Simulation summary

adlayer of iPr-dad on Al-terminated NiAl(100), 1.49 nm² cell, iPr-dad: 1,4-diisopropyl-1,4-diazabutadiene / optB88-vdW//rev-vdW-DF2 (remark: not checked against measurements) / average binding energy per adsorbate at 0.7 per nm², with negative meaning bound -4.19 eV / average binding energy per adsorbate at 1.3 per nm², with negative meaning bound -4.18 eV / average binding energy per adsorbate at 2.0 per nm², with negative meaning bound -3.80 eV